Y2C electride (+3% shear deformation between [11-20] and [1-100]) was studied in PET-OMat-S (machine-learned potential), where its energy relative to the unstrained cell equals 3.019 meV/atom and its shear stress equals 1.414 GPa.
Within r²SCAN, half-Heusler IrTiAs (external pressure of 2 GPa) (remark: without LO-TO splitting) is found to have a highest zone-center phonon of 262 cm⁻¹.